{"formula": "Gd3YO6", "sg": "R-3", "case": "(21-34) surface", "xc": "r²SCAN", "IP [eV]": 4.53}
{"formula": "Cu3AsSe2S2", "sg": "Pmn21", "xc": "r²SCAN", "incompressibility [GPa]": 74}
{"formula": "SrBON", "sg": "No. 167", "xc": "r²SCAN", "net magnetic moment μ [μB per atom]": 0.00}
{"formula": "GdVO4", "sg": "I41/amd", "xc": "HSE06, on the structure from r2SCAN+U, of the electrons alone, at long wavelengths", "linear birefringence": 0.184, "optical index n": 1.957}
{"formula": "cinnabar CdTe", "sg": "P3221", "measured": "CdTe (cubic, F-43m): density = 5.85 g/cm³; CdTe (zinc blende, F-43m): band gap = 1.5 eV", "xc": "HSE06+D3", "calculated smallest direct gap [eV]": 1.24, "ρ_calc [g/cm³]": 6.72, "ΔE vs. competing phases [meV atom⁻¹]": 57}
{"formula": "YInSe3", "sg": "No. 36", "xc": "r²SCAN", "λ (r2SCAN, electron doping of 0.05 e/atom)": 0.64, "ω_log (r2SCAN, electron doping of 0.05 e/atom) [meV]": 8.4, "superconducting critical temperature T_c at an electron doping of 0.05 per atom (anisotropic theory, r2SCAN) [K]": 2.5, "SC transition temperature (r2SCAN, electron-doped, 0.05 e⁻/atom) [K]": 2.4}
{"formula": "Ho2FeAl3", "sg": "No. 166", "xc": "r2SCAN+rVV10", "cell volume per atom [Å³ per atom]": 18.8}
{"formula": "PdSiS3", "sg": "No. 12", "xc": "r²SCAN", "ΔE_f [eV per atom]": -0.59}
{"formula": "Cu2FeI4", "sg": "No. 121", "xc": "r2SCAN+rVV10", "ρ_calc [g/cm³]": 5.37, "ΔE vs. competing phases [meV atom⁻¹]": 44, "atomization energy per atom [eV per atom]": 2.92}
{"formula": "Ba3AgCd2In", "sg": "No. 63", "xc": "r2SCAN, with independent particles", "thin-film extinction coefficient (k) at λ = 193 nm": 1.30, "Re(ñ) of the film at 193 nm": 0.68}
{"formula": "ordered GeSe0.75S0.25", "sg": "No. 2", "xc": "strained cells' levels (r2SCAN, without spin-orbit coupling)", "hole deformation potential Ξ_h [eV]": 1.9}
{"formula": "Sr4CaO5", "sg": "R-3m", "xc": "PBE0, of the electrons alone, at long wavelengths", "linear birefringence": 0.000, "optical index n": 1.833}
{"formula": "As4S4", "sg": "No. 15", "xc": "r2SCAN+rVV10", "net magnetic moment μ [μB per atom]": 0.00}
{"formula": "ScNb2O6", "sg": "No. 136", "xc": "r²SCAN", "incompressibility [GPa]": 213}
{"formula": "Ag2CdGeS4", "sg": "Pmn21", "measured": "Ag2CdGeS4 (orthorhombic, Pna2_1, Pna21): band gap = 2.32 eV", "xc": "DD-RSH-CAM with spin-orbit coupling", "calculated E_gap [eV]": 2.27}
{"formula": "YRhGa3Ge", "sg": "No. 139", "xc": "r²SCAN", "ΔE_f [eV per atom]": -0.53}